Crystal & Symmetry & Case & Functional & Remark & Result \\
\hline
tetragonal Mn₃Au₄ intermetallic & #139 & - & PBEsol & not the ground state & density of states within about 0.2 eV of the Fermi level 0.597 states/eV per atom; spin polarisation near the Fermi level -41.78 %; shear modulus (Hill average) 35.72 GPa; Young's modulus (Hill average) 98.21 GPa; elastic constant C11 128.3 GPa; elastic constant C12 122.1 GPa \\
monoclinic barium bismuth oxide Ba₅Bi₂O₂ & #12 & (010)-oriented surface, slab thickness = 5.5 Å & PBEsol+D3 & - & ionization potential 1.12 eV \\
rhombohedral HfTi₆Sn₄ intermetallic & #166 & (101̄1)-oriented surface, slab thickness = 4.8 Å & PBEsol & - & density of states within about 0.2 eV of the Fermi level 0.943 states/eV per atom \\
monoclinic cadmium magnesium oxide CdMg₅O₆ & #8 & - & r²SCAN & - & mean distance from Mg to its 4 nearest neighbours 1.983 Å \\